DFT results

Within r²SCAN with HSE06 band edges, Nb on Zr's site in monoclinic ZrO2 [P21/c] (in the growth that favours it most) is found to have an E_form at the VBM (q = +1) of -3.48 eV, an E_form at the VBM (q = 0) of 0.45 eV and an E_form at the VBM (q = -1) of 4.85 eV.

A La-for-Ba substitution in Ba2Na2O2S4U [No. 2] (in the growth environment that most promotes this defect) was studied in r²SCAN with HSE06 band edges (remark: further charges may be stable), where its E_form at the VBM (q = +1) equals -1.11 eV and its E_form at the VBM (q = 0) equals 0.66 eV.

A Sc self-interstitial in scandium tungsten oxide Sc6WO12 [No. 148] (in the growth environment that most promotes this defect) was studied in r²SCAN with HSE06 band edges (remark: further charges may be stable), where its E_form at the VBM (q = +1) equals 1.06 eV.

Cl on O's site in BaSr2GaO4F [I4/mcm] (in the growth that favours it most) was studied in r²SCAN with HSE06 band edges, where its E_form at the VBM (q = +1) equals -1.32 eV.

A Co-for-Mg substitution in LaMgO6SrTa [No. 7] (in the growth environment that most promotes this defect) was studied in r²SCAN with HSE06 band edges (remark: further charges may be stable), where its E_form at the VBM (q = 0) equals 0.20 eV.

Within r²SCAN with HSE06 band edges, a S-for-F substitution in B2BiFO4 [No. 145] (in the growth environment that most promotes this defect) is found to have an E_form at the VBM (q = +2) of -0.58 eV.

A Mn-for-Ge substitution in AlGeS3Tl [No. 11] (in the growth environment that most promotes this defect) was studied in r²SCAN with HSE06 band edges (remark: further charges may be stable), where its E_form at the VBM (q = +2) equals 1.52 eV, its E_form at the VBM (q = 0) equals 0.62 eV and its E_form at the VBM (q = -1) equals 1.43 eV.

Within r²SCAN with HSE06 band edges, Nb vacancy in Ba4Nb2TeO12 [R3m] (site 3a at 0 0 0.29, in the growth that favours it most) is found to have an E_form at the VBM (q = +1) of 4.45 eV, an E_form at the VBM (q = -1) of 6.92 eV and an E_form at the VBM (q = -2) of 8.49 eV.

Within r²SCAN with HSE06 band edges, interstitial Ca in Ca4Ta2O9 [P21/c] (in the growth that favours it most) (remark: further charges may be stable) is found to have an E_form at the VBM (q = +1) of 0.51 eV.

A La-on-Ba antisite defect in barium lanthanum bismuth oxide Ba2LaBiO6 [No. 12] (in the growth environment that most promotes this defect) was studied in r²SCAN with HSE06 band edges, where its E_form at the VBM (q = +1) equals -1.44 eV.

Mn on Ba's site in cubic BaF2 [Fm-3m] (in the growth that favours it most) was studied in r²SCAN with HSE06 band edges, where its E_form at the VBM (q = +3) equals -5.83 eV and its E_form at the VBM (q = 0) equals 1.28 eV.

Within r²SCAN with HSE06 band edges, a Nb self-interstitial in wolframite-type indium orthoniobate (in the growth environment that most promotes this defect) is found to have an E_form at the VBM (q = -1) of 8.21 eV.

Within r²SCAN+rVV10 with HSE06 band edges, a vacant Ge site in ordered Sn0.125Ge0.875Te [No. 160] (under growth conditions most conducive to the defect, on the 3a site at (0, 0, 0.5)) (remark: Its formation energy is below zero at every Fermi level, so either the crystal takes up this defect in bulk, or a competing phase that would limit it isn't listed) is found to have an E_form at the VBM (q = 0) of -0.28 eV, an E_form at the VBM (q = -1) of -0.28 eV and an E_form at the VBM (q = -2) of -0.27 eV.

Mn on Cu's site in Cu2MoSe4 [P-42m] (in the growth that favours it most) was studied in r²SCAN+rVV10 with HSE06 band edges, where its E_form at the VBM (q = +1) equals 1.03 eV and its E_form at the VBM (q = 0) equals 1.21 eV.

Within r²SCAN with HSE06 band edges, a C-for-N substitution in Ba5N6Si2 [No. 19] (Wyckoff 4a, (x, y, z) = (0.06, 0.82, 0.39), μ_i fixed by the compound's decomposition products) is found to have an E_form at the VBM (q = 0) of 4.49 eV.

A Sm-for-Sc substitution in scandium gallium oxide Sc3GaO6 [No. 148] (in the growth environment that most promotes this defect) was studied in r²SCAN with HSE06 band edges, where its E_form at the VBM (q = +1) equals 0.52 eV.

A Mn-for-Zr substitution in lanthanum zirconium oxide (La2Zr2O7) [No. 12] (in the growth environment that most promotes this defect) was studied in r²SCAN with HSE06 band edges, where its E_form at the VBM (q = +2) equals -2.03 eV, its E_form at the VBM (q = +1) equals -1.16 eV and its E_form at the VBM (q = 0) equals 1.51 eV.

O vacancy in zircon-type LuVO4 [I41/amd] (in the growth that favours it most) was studied in r²SCAN with HSE06 band edges (remark: further charges may be stable), where its E_form at the VBM (q = +2) equals -4.39 eV.

Within r²SCAN with HSE06 band edges, a N-for-O substitution in rubidium lanthanum tungstate (RbLaW2O8) [No. 12] (4i site at (0.49, 0, 0.65), under the growth conditions most favorable for the defect) is found to have an E_form at the VBM (q = +2) of -0.29 eV.

Within r²SCAN with HSE06 band edges, Mn on Ga's site in AgHg2GaS4 [I-42m] (in the growth that favours it most) (remark: further charges may be stable) is found to have an E_form at the VBM (q = +2) of -0.08 eV, an E_form at the VBM (q = +1) of 0.06 eV, an E_form at the VBM (q = 0) of 0.55 eV and an E_form at the VBM (q = -1) of 1.27 eV.

A Cl-for-O substitution in ordered Cd0.5Zn0.5O [No. 33] (under growth conditions most conducive to the defect, on the 4a site at (0.1, 0.14, 0.41)) was studied in r²SCAN with HSE06 band edges (remark: further charges may be stable), where its E_form at the VBM (q = +1) equals -1.48 eV and its E_form at the VBM (q = 0) equals 0.10 eV.

Within r²SCAN with HSE06 band edges, a F-for-O substitution in rutile hafnium dioxide (in the growth environment that most promotes this defect) is found to have an E_form at the VBM (q = 0) of 1.13 eV.

A La-for-Ba substitution in BaO9Si4 [No. 188] (in the growth environment that most promotes this defect) was studied in r²SCAN with HSE06 band edges, where its E_form at the VBM (q = +1) equals -2.70 eV and its E_form at the VBM (q = -1) equals 8.46 eV.

Within r²SCAN with HSE06 band edges, a Cu interstitial in rock salt magnesia (in the growth environment that most promotes this defect) (remark: further charges may be stable) is found to have an E_form at the VBM (q = +2) of 2.42 eV and an E_form at the VBM (q = +1) of 3.63 eV.

Within r²SCAN with HSE06 band edges, a F-for-O substitution in La3NOS2 [No. 12] (in the growth environment that most promotes this defect) (remark: further charges may be stable) is found to have an E_form at the VBM (q = 0) of 0.29 eV.

Within r²SCAN with HSE06 band edges, a N self-interstitial in luzonite-type In0.25Ga0.75N (host decomposition products as atomic reservoirs) (remark: further charges may be stable) is found to have an E_form at the VBM (q = +3) of 1.77 eV.

A Mn-for-Sc substitution in B-type scandium(III) oxide (4i site at (0.47, 0, 0.18), under the growth conditions most favorable for the defect) was studied in r²SCAN with HSE06 band edges (remark: further charges may be stable), where its E_form at the VBM (q = 0) equals 0.49 eV.

An Y-for-Ba substitution in barium tungsten oxide-II (4e site at (0.5, 0.56, 0.85), most favorable growth conditions for the defect) was studied in r²SCAN with HSE06 band edges (remark: further charges may be stable), where its E_form at the VBM (q = +1) equals -2.77 eV and its E_form at the VBM (q = 0) equals 1.33 eV.

Within r²SCAN with HSE06 band edges, an Al-for-Sn substitution in O9Si3SnSr [No. 188] (in the growth environment that most promotes this defect) (remark: further charges may be stable) is found to have an E_form at the VBM (q = 0) of 1.76 eV.

A Cr-for-Sr substitution in cubic strontium titanium oxide [No. 221] (in the growth environment that most promotes this defect) was studied in r²SCAN with HSE06 band edges (remark: The perfect crystal gains by a distortion that a defect or a carrier set off in another calculation, so it is probably unstable at 0 K, and these numbers are for the undistorted form), where its E_form at the VBM (q = +2) equals -2.73 eV, its E_form at the VBM (q = +1) equals -1.61 eV and its E_form at the VBM (q = 0) equals 1.51 eV.

Within r²SCAN with HSE06 band edges, an Y-on-Ba antisite defect in barium yttrium oxide Ba2Y2O5 [No. 12] (in the growth environment that most promotes this defect) (remark: further charges may be stable) is found to have an E_form at the VBM (q = +1) of -2.75 eV and an E_form at the VBM (q = 0) of 1.56 eV.

A Si-for-vanadium substitution in LiO5TeV [No. 19] (in the growth environment that most promotes this defect) was studied in r²SCAN with HSE06 band edges, where its E_form at the VBM (q = 0) equals 2.04 eV and its E_form at the VBM (q = -1) equals 3.62 eV.